Computed values

r²SCAN predicts that NbPdZn (Cmcm) has an average atomic basin volume of niobium from Bader analysis of 15.3 Å3, an average atomic basin volume of palladium from Bader analysis of 18.1 Å3 and an average atomic basin volume of zinc from Bader analysis of 12.6 Å3.

r2SCAN+rVV10 predicts that Cd<sub>2</sub>AsCl<sub>2</sub> (P2<sub>1</sub>/c) has a principal EFG component V<sub>zz</sub> at the As site of 17.8 ×10²¹ V/m², an As quadrupolar asymmetry parameter η<sub>Q</sub> of 0.33, a magnitude of the As quadrupole coupling constant of 134 MHz and a highest nuclear quadrupole resonance frequency of arsenic of 68.0 MHz.

r2SCAN+rVV10 predicts that Pb(HF)<sub>2</sub>(AsF<sub>6</sub>)<sub>2</sub> (P-1) has a splitting of the top two valence bands of 0.51 eV.

r2SCAN+rVV10 gives Ag<sub>2</sub>MnGeSe<sub>4</sub> (Pmn2<sub>1</sub>) a principal EFG component V<sub>zz</sub> at the Ag site of -5.00 ×10²¹ V/m², an Ag quadrupolar asymmetry parameter η<sub>Q</sub> of 0.64, a principal EFG component V<sub>zz</sub> at the Mn site of 1.54 ×10²¹ V/m², a Mn quadrupolar asymmetry parameter η<sub>Q</sub> of 0.18, a magnitude of the Mn quadrupole coupling constant of 12.3 MHz and a highest nuclear quadrupole resonance frequency of manganese of 3.66 MHz.

r2SCAN+rVV10 predicts that Nb<sub>2</sub>Te<sub>9</sub> (P-1) has an elastic constant C<sub>11</sub> of 43.2 GPa, an elastic constant C<sub>12</sub> of 10.8 GPa, an elastic constant C<sub>13</sub> of 12.6 GPa, an elastic constant C<sub>22</sub> of 30.5 GPa, an elastic constant C<sub>23</sub> of 17.7 GPa and an elastic constant C<sub>33</sub> of 37.5 GPa.

r2SCAN+rVV10 predicts that BaScSe<sub>3</sub> (C2/m) has an elastic constant C<sub>44</sub> of 28.3 GPa, an elastic constant C<sub>55</sub> of 14.8 GPa, an elastic constant C<sub>66</sub> of 18.2 GPa, an elastic constant C<sub>15</sub> of -7.9 GPa, an elastic constant C<sub>25</sub> of 3.6 GPa and an elastic constant C<sub>35</sub> of 3.8 GPa.

r²SCAN gives Ni<sub>2</sub>SnSb (P-6m2) a per-atom electron population of the occupied Sb(5s) states of 1.7, a normalized first moment of the occupied Sb 5s projected density of states about E<sub>F</sub> of -9.91 eV, a per-atom electron population of the occupied Sb(5p) states of 3.5 and a normalized first moment of the occupied Sb 5p projected density of states about E<sub>F</sub> of -3.90 eV.

r²SCAN gives Sr<sub>6</sub>La<sub>2</sub>Al<sub>5</sub>Ta<sub>3</sub>O<sub>24</sub> (R-3m) a per-atom electron population of the occupied Ta(5d) states of 2.4, an occupied Ta 5d band centre relative to the VBM of -4.10 eV, a per-atom electron population of the occupied O(2p) states of 5.1 and an occupied O 2p band centre relative to the VBM of -2.45 eV.